## Ag2Au3In4 (P3m1, no. 156), neutral In-on-Ag antisite defect (10-fold site), 36-atom supercell, referenced to the pure elements
DFT-PBEsol results
formation enthalpy: -0.69 eV

## Hf3VS2Se6 (Cm)
HSE06+D3(BJ) results
largest single-site spin moment (m_max): 1.180 μ_B

## In3Te4 (P-43m, no. 215), substitutional Cd on the In site, 1 in every 12 substituted
DFT (LDA) results
electronic DOS in a window of about ±0.4 eV centered on the Fermi energy: 0.385 states/eV per atom

## CaMoO4 (calcium molybdate) (I41/amd, no. 141), (110) surface, 5.2 Å slab
hybrid DFT (HSE06) results
ionisation energy: 8.69 eV

## AgCu6(11-20) surface (R-3, no. 148), 3.4 Å slab
PET-MAD-S 1.6 (machine-learned potential) results
surface formation energy: 1.65 J/m²

## Y4NbN5 (I4), (110) surface, 5.3 Å film
DFT (r2SCAN) results
electronic DOS in a window of about ±0.2 eV centered on the Fermi energy: 0.364 states/eV per atom

## HfO6SnSr2 (P21/c, no. 14), neutral Sn-on-Sr antisite defect, 40-atom supercell, referenced to the pure elements
optPBE-vdW results
remark: doubtful: it includes the strain energy of another functional's geometry
formation enthalpy: 4.79 eV

## Al3Cu (P-3m1, no. 164), substitutional Si on the Al site (site 3 of 7), dopant: Si, 2.08%
hybrid DFT (HSE06) results
remark: doubtful: differences from other cells or methods may come from unequal k-meshes, smearings or other settings
electronic DOS in a window of about ±0.4 eV centered on the Fermi energy: 0.302 states/eV per atom

## Bi2O6SbY6 (Fmmm, no. 69)
MACE-MPA-0 (machine-learned potential) results
ΔEf: -2.77 eV per atom

## PtAu7 (Fm-3m), neutral Au vacancy (next to 10 Au and 2 Pt), 32-atom cell, Au-rich
r2SCAN+SOC results
remark: doubtful: it includes the strain energy of another functional's geometry
formation enthalpy: 0.71 eV

## ZnTiO3 (Cmc21), (010) surface, 20.5 Å film
SevenNet-l3i5 (machine-learned potential) results
surface formation energy: 0.34 J/m²

## Ag2Rb2SeTe (P-6m2, no. 187)
hybrid DFT (HSE06) results
calculated largest spacing between adjacent energy levels near the Fermi level: 0.737 eV
calculated energy gap between occupied and unoccupied states: 0.737 eV

## BiPdPt8Sc2 (I4/mmm, no. 139), pair in the middle configuration
hybrid DFT (HSE06) results
electronic DOS in a window of about ±0.4 eV centered on the Fermi energy: 0.401 states/eV per atom

## AlInSr6(100) surface (I4/mmm, no. 139), 8.6 Å slab
DFT (r2SCAN) results
electronic DOS in a window of about ±0.2 eV centered on the Fermi energy: 0.894 states/eV per atom

## AsB4P2Sb(010) surface (Cm, no. 8), 8.4 Å slab
hybrid DFT (HSE06) results
calculated minimum direct band gap: 1.306 eV

## CaZn2TeO6 (R3), S substituting for O (site 1 of 2), 1 in 24
hybrid DFT (HSE06) results
substitutional energy: 2.73 eV